- FeRuAl2 (P2/m): r2SCAN meta-GGA nearest neighbours (Ru–Al) 2.49 Å, nearest neighbours (Fe–Fe) 2.50 Å
- AgInGa4 (C2/m): r2SCAN meta-GGA nearest neighbours (Ga–Ga) 2.65 Å, nearest neighbours (Ag–Ga) 2.72 Å, nearest neighbours (In–Ga) 2.98 Å
- Zr2Mn4P3 (P-62m): r2SCAN meta-GGA nearest neighbours (Mn–P) 2.19 Å, nearest neighbours (Zr–P) 2.64 Å
- CsNpSe3 (Pm-3m): r2SCAN+rVV10 nearest neighbours (Np–Se) 2.74 Å, nearest neighbours (Cs–Se) 3.87 Å
- Tl2HgUS4 (P2/m): r2SCAN+rVV10 nearest neighbours (U–S) 2.42 Å, nearest neighbours (Tl–S) 3.08 Å, nearest neighbours (Hg–S) 3.63 Å
- ScHfCu2 (P4/mmm): r2SCAN meta-GGA nearest neighbours (Hf–Cu) 2.76 Å, nearest neighbours (Sc–Cu) 2.85 Å
- Rb2ThI2Cl4 (I4/mmm): r2SCAN+rVV10 nearest neighbours (Th–Cl) 2.66 Å, nearest neighbours (Th–I) 3.09 Å, nearest neighbours (Rb–I) 3.81 Å
- ordered Rh2ZnIn0.5Ga0.5 (P4/mmm): r2SCAN meta-GGA nearest neighbours (Rh–Ga) 2.59 Å, nearest neighbours (Rh–Zn) 2.59 Å, nearest neighbours (Rh–In) 2.68 Å